[r2SCAN-D4//ωB97X-D3(BJ)] the gas-phase ion-pair formation e⁻ + PFCl2 → PFCl⁺ + Cl⁻ + e⁻ (remark: not checked against measurements): reaction threshold energy from thermochemistry at 0 K = 8.71 eV
[r2SCAN-D4//ωB97X-D3(BJ)] N-atom loss on electron ionization of gaseous HN₃ (products: N₂H⁺ + N + 2 e⁻), parent molecule: hydrazoic acid: reaction threshold energy from thermochemistry at 0 K = 13.06 eV
[CCSD(T)//ωB97X-D3(BJ)] I⁺ fragment ion production via e⁻ + InCl₂I → InCl₂ + I⁺ + 2e⁻ in the gas phase (remark: not checked against measurements): reaction threshold energy from thermochemistry at 0 K = 12.86 eV
[ωB97M-V//ωB97X-D3(BJ)] gas-phase dissociative ionization e⁻ + iPr → CMe2⁺ + H + 2 e⁻, parent molecule: isopropyl radical (remark: not checked against measurements): reaction threshold energy from thermochemistry at 0 K = 11.84 eV
[B2GP-PLYP-D3(BJ)//ωB97X-D3(BJ)] gas-phase ion-pair formation e⁻ + ZrCl2(OEt) → ZrCl2⁻ + OEt⁺ (rearranged) + e⁻ (remark: not checked against measurements): reaction threshold energy from thermochemistry at 0 K = 10.20 eV
[B2GP-PLYP-D3(BJ)//ωB97X-D3(BJ)] electron-impact ion-pair formation of Bi⁺ and H⁻ from gas-phase BiH (remark: not checked against measurements; an atom's spin-orbit lowering may be too small): reaction threshold energy from thermochemistry at 0 K = 8.84 eV
[r2SCAN-D4//ωB97X-D3(BJ)] electron attachment to an isolated BH(NH₂) molecule with dissociation into neutral BH and the NH₂⁻ anion (remark: not checked against measurements): reaction threshold energy from thermochemistry at 0 K = 4.88 eV
[r2SCAN-D4//ωB97X-D3(BJ)] electron-impact fragmentation of Se(CF₃)₂ gas into the anion Se(CF₃)⁻ and the cation CF₃⁺ (remark: not checked against measurements): reaction threshold energy from thermochemistry at 0 K = 8.80 eV